DFT results

SiO2/Si(001), Si dangling bond (backed by three Si, a model of the Pb1 centre) with added CH3 near the interface, 0.7 angstroms inside the silicon from interface 2 | HISS (remark: one site in one model; shallow levels aren't counted; a lower structure may be missing) | stable charge across the gap of Si 0.00 e
oxygen vacancy (V_O) in the vicinity of the Si4O5N2/Si(001) interface, 2-coordinated site (all Si) in amorphous Si4O5N2, 1.3 Å away from interface 2 | r2SCAN (remark: one site in one model; shallow levels aren't counted) | stable charge across the gap of Si 0.00 e
N dangling bond (backed by three Si) near the interface of Si3N4 on Si(111), at a depth of 5.1 Å in amorphous Si3N4 from interface 1 | HISS (remark: one site in one model; shallow levels aren't counted) | stable charge across the gap of Si -1 e